Calculated properties

[HSE06-D3(BJ)//r2SCAN+rVV10] a-HfO2 with an OH site density of 6.7 sites/nm², reaction Hf(NMe2)4 → HfC8H24N4(H)* (in which the surface's O-H bond parts, with what it took from the surface in brackets; Hf(NMe2)4 = tetrakis(dimethylamido)hafnium) at a full inhibitor layer of butanoic acid (bound by nPrCOOH + OH* → C4H7O2* + H2O; 5.0 per nm²), 1.19 nm² periodic slab model (remark: not checked against measurements; a higher saddle may lie on the way; a surface atom is drawn up, over an unknown barrier; an unconfirmed saddle; one patch of a glass that a learned potential made): transition-state energy (relative to the separated reactants) = 2.75 eV, activation barrier (from the adsorbed state) = 3.47 eV